{"formula": "hafnium tin selenide HfSn2Se6", "sg": "R-3", "case": "+2% biaxial strain in (0001), no Poisson relaxation", "xc": "r2SCAN+D3(BJ)", "strain-induced change in total energy [meV per atom]": 8.245, "average in-plane stress (σ_xx + σ_yy)/2 (tensile > 0) [GPa]": 2.455}
{"formula": "intermetallic Co2Pt2Rh3", "sg": "R3m", "xc": "DFT-PBEsol", "volumetric mass density [g/cm³]": 14.61, "average nearest-neighbor distance [angstrom]": 2.589, "a [angstrom]": 2.668, "c lattice constant [angstrom]": 45.20, "mean bond length between the Rh site and its 12 nearest neighbours [angstrom]": 2.662}
{"formula": "ordered Sn0.5Si2.5N4", "sg": "Pm", "xc": "DFT-PBEsol", "harmonic mean of the directional hole effective masses [m_0]": 1.257, "median photon energy of the optical transitions [eV]": 8.799}
{"formula": "lead tin telluride Pb5Sn2Te7", "sg": "Immm", "case": "Immm ordering, 43% unlike pairs", "xc": "MACE-MPA-0 (machine-learned potential)", "energy difference ΔE with respect to the Immm arrangement having 48% dissimilar-atom pairs [meV per atom]": 0.303}
{"formula": "intermetallic Ba3NaTa4Ir4", "sg": "I4mm", "xc": "DFT-r2SCAN", "N(E) within ~0.4 eV of E_F [states/eV per atom]": 0.765}
{"formula": "TaRhCoZn", "sg": "F-43m", "case": "+2.4% biaxial strain in the (110) plane", "xc": "WC", "N(E) within ~0.2 eV of E_F [states/eV per atom]": 0.846, "Fermi-surface average of v_F [10⁵ m/s]": 2.577, "strain-induced change in total energy [meV per atom]": 13.37, "average in-plane stress (σ_xx + σ_yy)/2 (tensile > 0) [GPa]": 6.047}
{"formula": "intermetallic KBaHgBi", "sg": "F-43m", "xc": "TPSS", "harmonic mean of the directional hole effective masses [m_0]": 0.450}
{"formula": "intermetallic RuPt3", "sg": "P4/nmm", "case": "pressure: 2.5 GPa", "xc": "revTPSS", "N(E) within ~0.2 eV of E_F [states/eV per atom]": 1.282}